First-principles data

* 4H-SiC/La0.6Y0.4O1.5 interface: dielectric-dependent PBE0 (remark: a learned potential made the glass) calculated Eg (insulator) 5.298 eV
* B2 LiTl(110)/TaN(10-11) [P-62m] interface: r²SCAN+rVV10 work of interfacial separation 1.86 J/m2, shortest distance across the interface 1.93 angstrom, ΔΦ (LiTl relative to TaN) -0.44 eV
* orthorhombic HfGeTe4(010)/tetragonal InGaSb2(100) [zincblende (110)] interface: r²SCAN+rVV10 work of interfacial separation 0.19 J/m2, shortest distance across the interface 2.80 angstrom, interface dipole (ID) 0.46 eV
* crystalline Al gate on Al2O3, with 2 O/nm² at the interface: r2SCAN meta-GGA (remark: a learned potential made the glass; this method failed its lab check) effective work function 3.442 eV
* Y5Sn3 on AlGaSb2(001): r²SCAN with HSE06 band edges (remark: this method failed its lab check) n-type Schottky barrier 0.39 eV, p-type Schottky barrier 0.46 eV
* ScPt3/InGaP2(001) contact: r²SCAN with HSE06 band edges (remark: this method failed its lab check) n-type Schottky barrier 0.42 eV, p-type Schottky barrier 1.31 eV
* amorphous Hf0.7Y0.3O1.85 on 4H-SiC: r2SCAN meta-GGA (remark: a learned potential made the glass) density of the dielectric 7.863 g cm⁻³, optical permittivity of the dielectric 4.006
* Fm-3m Co2MnSi(111) on Fd-3m C(111): r²SCAN+rVV10 shortest distance across the interface 1.86 angstrom
* GaN/Ca0.7Al0.3O0.99N0.11 interface: r²SCAN with hybrid band edges (remark: a learned potential made the glass; this method failed a lab check: barrier for electrons) electron tunneling barrier 1.367 eV
* Ge/In0.4375Al0.0625Ga0.5P interface on a (110) GaAs substrate: HSE06 + SOC valence band lineup (Ge measured from In0.4375Al0.0625Ga0.5P) 1.027 eV, calculated bandgap of Ge 0.711 eV, calculated bandgap of In0.4375Al0.0625Ga0.5P 2.045 eV
* tetragonal Fe2B(101)/monoclinic Ba3P14(010) interface: r²SCAN+rVV10 (remark: this method failed a lab check: work of separation) work of interfacial separation 2.06 J/m2
* B1 MgO(100) on a rhombohedral RbLuSe2(0001) substrate: r²SCAN+rVV10 with HSE06 band edges valence band lineup (MgO measured from RbLuSe2) -4.40 eV, conduction band lineup (MgO measured from RbLuSe2) -0.37 eV
* single-layer WS2/Y2O3 interface: r2SCAN meta-GGA (remark: a learned potential made the glass; this method failed its lab check) density of the dielectric 4.997 g cm⁻³, optical permittivity of the dielectric 3.810
* Ibam SiS2(100) on Pnma CaSc2O4(100): r²SCAN+rVV10 with HSE06 band edges valence band lineup (SiS2 measured from CaSc2O4) -1.35 eV, conduction band lineup (SiS2 measured from CaSc2O4) -2.67 eV
* silicon substituted for aluminum or gallium at the interface between Al0.25Ga0.75N and the GaN(0001) substrate, 2.85 x 10^14 cm^-2: HSE06 hybrid DFT energy to transfer the dopant from the GaN interior to the interface 0.04 eV, energy to transfer the dopant from the Al0.25Ga0.75N interior to the interface 0.01 eV, site-energy difference ΔE (Al0.25Ga0.75N interior − GaN interior) 0.03 eV
* tetragonal CuAlSe2(101) on a monoclinic Y2MoO6(110) substrate: r²SCAN+rVV10 with HSE06 band edges valence band lineup (CuAlSe2 measured from Y2MoO6) 2.21 eV, conduction band lineup (CuAlSe2 measured from Y2MoO6) 1.19 eV
* P42/nmc Nb4O5(100) on Fddd Sc2Te3(001): r²SCAN+rVV10 with HSE06 band edges (remark: this method failed a lab check: a barrier's change between two metals on one substrate) n-type Schottky barrier 0.09 eV, p-type Schottky barrier 0.24 eV
* single-layer α-In2Se3 (tetrahedral In down) in contact with Ru(11-20): r²SCAN+rVV10 (remark: the sheet didn't stay whole) unrelaxed W_sep 4.807 J/m2, vertical separation dz at the interface 1.418 angstrom, contact work function 4.453 eV, shift of the vacuum level caused by the 2D overlayer 0.636 eV
* GaAs0.9375Sb0.0625/Al0.9375Ga0.0625As0.8125Sb0.1875 on GaAs(001): HSE06 + SOC conduction band lineup (Al0.9375Ga0.0625As0.8125Sb0.1875 measured from GaAs0.9375Sb0.0625) 0.074 eV, valence band lineup (GaAs0.9375Sb0.0625 measured from Al0.9375Ga0.0625As0.8125Sb0.1875) 0.297 eV, calculated bandgap of GaAs0.9375Sb0.0625 1.133 eV, calculated bandgap of Al0.9375Ga0.0625As0.8125Sb0.1875 1.505 eV
* HfSi/In2AsP(110) contact: r²SCAN with HSE06 band edges (remark: this method failed a lab check: a barrier's change between two contacts on one III–V crystal; this method failed a lab check: a barrier's change between two nitrides or other such compounds on Si or Ge) n-type Schottky barrier 0.33 eV, p-type Schottky barrier 0.42 eV
* Os3Pd gate on ZrO2: r2SCAN meta-GGA (remark: a learned potential made the glass) workfunction of the detached gate metal 4.636 eV, rigid work of separation 1.674 J/m2
* rhombohedral Bi(01-12)/orthorhombic SnWO4(110) interface: r²SCAN+rVV10 (remark: this method failed a lab check: work of separation) work of interfacial separation 0.39 J/m2
* trigonal Mg3Sb2(0001) on a tetragonal Cu2CdSnS4(001) substrate: r²SCAN+rVV10 with HSE06 band edges valence band lineup (Mg3Sb2 measured from Cu2CdSnS4) 1.41 eV, conduction band lineup (Mg3Sb2 measured from Cu2CdSnS4) 0.85 eV
* tetragonal GeO2(110)/SiC(110) [F-43m] interface: r²SCAN+rVV10 work of interfacial separation 1.07 J/m2, shortest distance across the interface 1.75 angstrom, interface dipole (ID) 0.71 eV
* orthorhombic GeS(100) on a tetragonal CdSnP2(110) substrate: r²SCAN+rVV10 with HSE06 band edges valence band lineup (GeS measured from CdSnP2) 0.23 eV, conduction band lineup (GeS measured from CdSnP2) 0.72 eV
* Fm-3m Al(110) on F-43m GaN(110): r²SCAN+rVV10 with HSE06 band edges (remark: this method failed a lab check: a barrier's change between two metals on one substrate) n-type Schottky barrier 0.70 eV, p-type Schottky barrier 2.30 eV [experiment: Al on GaN: Schottky barrier for electrons 0.8 eV (chemically cleaned, air-exposed surface, SXPS), Schottky barrier for holes 2.5 eV (p-type, chemically cleaned, air-exposed, SXPS)]
* GaN/MgO interface: dielectric-dependent PBE0 (remark: a learned potential made the glass) calculated Eg (insulator) 5.660 eV
* CrP2 on ZnO(000-1): r2SCAN meta-GGA interfacial energy per unit area (γ_int) 1.52 J/m2
* cubic AuZn(110)/hexagonal WS2(0001) interface: r²SCAN+rVV10 (remark: this method failed a lab check: work of separation) work of interfacial separation 0.46 J/m2
* C49 ZrSi2(010)/orthorhombic Sr2In2O5(100) interface: r²SCAN+rVV10 with HSE06 band edges (remark: this method failed a lab check: a barrier's change between two metals on one substrate) n-type Schottky barrier 0.70 eV, p-type Schottky barrier 1.59 eV
* orthorhombic CoB(110)/cubic V3Sb(110) interface: r²SCAN+rVV10 work of interfacial separation 6.19 J/m2, shortest distance across the interface 2.08 angstrom, ΔΦ (CoB relative to V3Sb) 1.43 eV
* orthorhombic Si2N2O(110) on an orthorhombic InBr(010) substrate: r²SCAN+rVV10 with HSE06 band edges valence band lineup (Si2N2O measured from InBr) -2.02 eV, conduction band lineup (Si2N2O measured from InBr) 3.32 eV